Calculated properties

[ωB97M-V/SMD//B3LYP-D4] first intermediate in the aqueous cleavage of the Si-O bond of Si(OPO(OH)2)(OSiH3)2-OSiH3 (a cluster model of SiO2) by H3PO4, 3 further explicit waters, etchant at 1 mol/L, associative path; at this point: adduct: Si-O Wiberg bond order (bond to the leaving group) = 0.68, intrinsic atomic orbital charge on the central Si = 1.86 e, intrinsic atomic orbital charge on the leaving O = -1.01 e
[ωB97M-V/SMD//B3LYP-D4] SiH(OH)2-OSiH3 in water, before any attack on the bond shown by the dash: Si-O Wiberg bond order (bond to the leaving group) = 0.73, intrinsic atomic orbital charge on the central Si = 1.71 e, intrinsic atomic orbital charge on the leaving O = -1.02 e, HOMO energy = -11.179 eV, LUMO energy (may be a diffuse state) = 0.828 eV
[ωB97M-V/SMD//B3LYP-D4] first intermediate in the aqueous cleavage of the Si-O bond of Si(OH)3-OB(OH)3⁻ (a cluster model of borosilicate glass) by HF with H3O⁺, 3 further explicit waters, etchant at 1 mol/L, its parts already together, associative path; at this point: adduct: Si-O Wiberg bond order (bond to the leaving group) = 0.71, intrinsic atomic orbital charge on the central Si = 1.91 e, intrinsic atomic orbital charge on the leaving O = -0.90 e, Si-F Wiberg bond order (new bond) = 0.43
[ωB97M-V/SMD//B3LYP-D4] first intermediate in the aqueous cleavage of the Si-O bond of Si(OSiH3)(OH)2-OSiH3 (a cluster model of SiO2) by H3PO4 with H3O⁺, 3 further explicit waters, etchant at 1 mol/L, its parts already together, associative path; at this point: adduct: Si-O Wiberg bond order (bond to the leaving group) = 0.65, intrinsic atomic orbital charge on the central Si = 1.88 e, intrinsic atomic orbital charge on the leaving O = -1.00 e
[ωB97M-V/SMD//B3LYP-D4] third transition state in the aqueous cleavage of the Si-O bond of Si(OPO(OH)2)(OSiH3)2-OSiH3 (a cluster model of SiO2) by HF2⁻, 3 further explicit waters, etchant at 1 mol/L, associative path; at this point: Si-O breaks: Si-O Wiberg bond order (bond to the leaving group) = 0.22, intrinsic atomic orbital charge on the central Si = 1.95 e, intrinsic atomic orbital charge on the leaving O = -0.87 e
[ωB97M-V/SMD//B3LYP-D4] SiF3-OPO(OH)2 in water, before any attack on the bond shown by the dash: Si-O Wiberg bond order (bond to the leaving group) = 0.73, intrinsic atomic orbital charge on the central Si = 2.18 e, intrinsic atomic orbital charge on the leaving O = -0.98 e, HOMO energy = -11.696 eV, LUMO energy (may be a diffuse state) = 0.515 eV
[ωB97M-V/SMD//B3LYP-D4] first intermediate in the aqueous cleavage of the Si-O bond of SiF3-OSO2OH (a cluster model of SiO2 in sulfuric acid) by water, 3 further explicit waters, in pure water, associative path; at this point: adduct: Si-O Wiberg bond order (bond to the leaving group) = 0.66, intrinsic atomic orbital charge on the central Si = 2.05 e, intrinsic atomic orbital charge on the leaving O = -0.97 e
[ωB97M-V/SMD//B3LYP-D4] intermediate in the aqueous cleavage of the Si-O bond of Si(CH3)(OH)2-OSiH3 (a cluster model of a low-k organosilicate) by water, 3 further explicit waters, in pure water, associative path; at this point: adduct: Si-O Wiberg bond order (bond to the leaving group) = 0.53, intrinsic atomic orbital charge on the central Si = 1.76 e, intrinsic atomic orbital charge on the leaving O = -1.05 e
[ωB97M-V/SMD//B3LYP-D4] the second intermediate in the aqueous cleavage of the Si-O bond of Si(CH3)(OH)2-OH (a cluster model of a low-k organosilicate) by HF2⁻, 3 further explicit waters, etchant at 1 mol/L, associative path; at this point: adduct: Si-O Wiberg bond order (bond to the leaving group) = 0.68, intrinsic atomic orbital charge on the central Si = 1.83 e, intrinsic atomic orbital charge on the leaving O = -0.89 e, Si-F Wiberg bond order (new bond) = 0.49
[ωB97M-V/SMD//B3LYP-D4] first transition state in the aqueous cleavage of the Si-O bond of Si(C3H7)(OH)2-OSiH3 (a cluster model of a low-k film or a silane's monolayer) by HF2⁻, 3 further explicit waters, etchant at 1 mol/L, associative path; at this point: Si-F forms: Si-O Wiberg bond order (bond to the leaving group) = 0.63, intrinsic atomic orbital charge on the central Si = 1.78 e, intrinsic atomic orbital charge on the leaving O = -1.03 e, Si-F Wiberg bond order (forming bond) = 0.22
[ωB97M-V/SMD//B3LYP-D4] intermediate in the aqueous cleavage of the Si-O bond of Si(CH2NH2)(OH)2-OSiH3 (a cluster model of a low-k film or a silane's monolayer) by OH⁻, 3 further explicit waters, etchant at 1 mol/L, associative path; at this point: adduct: Si-O Wiberg bond order (bond to the leaving group) = 0.53, intrinsic atomic orbital charge on the central Si = 1.77 e, intrinsic atomic orbital charge on the leaving O = -1.04 e
[ωB97M-V/SMD//B3LYP-D4] the first intermediate in the aqueous cleavage of the Si-O bond of Si(CH2SiH3)(OH)2-OSiH3 (a cluster model of a low-k film or a silane's monolayer) by H3PO4, 3 further explicit waters, etchant at 1 mol/L, associative path; at this point: adduct: Si-O Wiberg bond order (bond to the leaving group) = 0.58, intrinsic atomic orbital charge on the central Si = 1.78 e, intrinsic atomic orbital charge on the leaving O = -1.04 e
[ωB97M-V/SMD//B3LYP-D4] second intermediate in the aqueous cleavage of the Si-O bond of Si(OSiH3)F2-OSiH3 (a cluster model of SiO2) by water (helped by HF), 3 further explicit waters, etchant at 1 mol/L, associative path; at this point: adduct: Si-O Wiberg bond order (bond to the leaving group) = 0.66, intrinsic atomic orbital charge on the central Si = 1.96 e, intrinsic atomic orbital charge on the leaving O = -1.00 e
[ωB97M-V/SMD//B3LYP-D4] second intermediate in the aqueous cleavage of the Si-O bond of SiF3-OAs(OH)2 (a cluster model of arsenic-doped oxide) by water, 3 further explicit waters, in pure water, associative path; at this point: adduct: Si-O Wiberg bond order (bond to the leaving group) = 0.69, intrinsic atomic orbital charge on the central Si = 1.98 e, intrinsic atomic orbital charge on the leaving O = -0.96 e
[ωB97M-V/SMD//B3LYP-D4] second intermediate in the aqueous cleavage of the Si-O bond of SiF-O at a corner of the cube Si8O12, whose other corners bear H (a cluster model of SiO2) by water, 3 further explicit waters, in pure water, associative path; at this point: adduct: Si-O Wiberg bond order (bond to the leaving group) = 0.69, intrinsic atomic orbital charge on the central Si = 1.89 e, intrinsic atomic orbital charge on the leaving O = -1.01 e
[ωB97M-V/SMD//B3LYP-D4] third transition state in the aqueous cleavage of the Si-O bond of Si(OSiH3)2Cl-OSiH3 (a cluster model of SiO2) by HF with H3O⁺, 3 further explicit waters, etchant at 1 mol/L, its parts already together, associative path; at this point: Si-O breaks: Si-O Wiberg bond order (bond to the leaving group) = 0.21, intrinsic atomic orbital charge on the central Si = 1.80 e, intrinsic atomic orbital charge on the leaving O = -0.85 e
[ωB97M-V/SMD//B3LYP-D4] first TS in the Si-O bond-breaking reaction of HF2⁻(aq) with the SiO2 model cluster Si(OH)3-OSiH3, 2 further explicit waters, etchant at 1 mol/L, associative path; at this point: Si-F forms: Si-O Wiberg bond order (bond to the leaving group) = 0.64, intrinsic atomic orbital charge on the central Si = 1.91 e, intrinsic atomic orbital charge on the leaving O = -1.03 e, Si-F Wiberg bond order (forming bond) = 0.24
[ωB97M-V/SMD//B3LYP-D4] second transition state in the aqueous cleavage of the Si-O bond of Si(OH)3-OSiH3 (a cluster model of SiO2) by water (helped by NH4⁺), 3 further explicit waters, etchant at 1 mol/L, associative path; at this point: H transfer: Si-O Wiberg bond order (bond to the leaving group) = 0.42, intrinsic atomic orbital charge on the central Si = 1.87 e, intrinsic atomic orbital charge on the leaving O = -0.91 e
[ωB97M-V/SMD//B3LYP-D4] second transition state in the aqueous cleavage of the Si-O bond of Si(OH)F2-OH by HF2⁻, 3 further explicit waters, etchant at 1 mol/L, associative path; at this point: Si-O forms and H transfer: Si-O Wiberg bond order (bond to the leaving group) = 0.56, intrinsic atomic orbital charge on the central Si = 2.00 e, intrinsic atomic orbital charge on the leaving O = -0.82 e, Si-O Wiberg bond order (forming bond) = 0.07
[ωB97M-V/SMD//B3LYP-D4] second transition state in the aqueous cleavage of the Si-O bond of Si(OSiH3)(OH)2-OSiH3 (a cluster model of SiO2) by acetic acid, 3 further explicit waters, etchant at 1 mol/L, associative path; at this point: H transfer: Si-O Wiberg bond order (bond to the leaving group) = 0.46, intrinsic atomic orbital charge on the central Si = 1.87 e, intrinsic atomic orbital charge on the leaving O = -0.90 e
[ωB97M-V/SMD//B3LYP-D4] first transition state (TS1) in the aqueous reaction of H2O with Si(OSiH3)2(OH)-OSiH3 (SiO2 model cluster, Si-O bond cleavage), 3 further explicit waters, in pure water, associative path; at this point: Si-O forms: Si-O Wiberg bond order (bond to the leaving group) = 0.61, intrinsic atomic orbital charge on the central Si = 1.88 e, intrinsic atomic orbital charge on the leaving O = -1.02 e, Si-O Wiberg bond order (forming bond) = 0.23
[ωB97M-V/SMD//B3LYP-D4] the intermediate in the aqueous cleavage of the Si-O bond of Si(C2H5)(OH)2-OSiH3 (a cluster model of a low-k film or a silane's monolayer) by F⁻, 3 further explicit waters, etchant at 1 mol/L, associative path; at this point: adduct: Si-O Wiberg bond order (bond to the leaving group) = 0.57, intrinsic atomic orbital charge on the central Si = 1.79 e, intrinsic atomic orbital charge on the leaving O = -1.04 e, Si-F Wiberg bond order (new bond) = 0.39
[ωB97M-V/SMD//B3LYP-D4] transition state of the first step in aqueous-phase Si-O cleavage of the SiO2 model compound Si(OH)F2-OSiH3 by HF plus H3O⁺, 3 further explicit waters, etchant at 1 mol/L, its parts already together, associative path; at this point: Si-F forms and H transfer: Si-O Wiberg bond order (bond to the leaving group) = 0.77, intrinsic atomic orbital charge on the central Si = 2.04 e, intrinsic atomic orbital charge on the leaving O = -1.01 e, Si-F Wiberg bond order (forming bond) = 0.17
[ωB97M-V/SMD//B3LYP-D4] second transition state in the aqueous cleavage of the Si-O bond of Si(OH)3-OTi(OH)3 (a cluster model of a silicate of Ti) by HF, 3 further explicit waters, etchant at 1 mol/L, associative path; at this point: H transfer: Si-O Wiberg bond order (bond to the leaving group) = 0.46, intrinsic atomic orbital charge on the central Si = 1.91 e, intrinsic atomic orbital charge on the leaving O = -0.83 e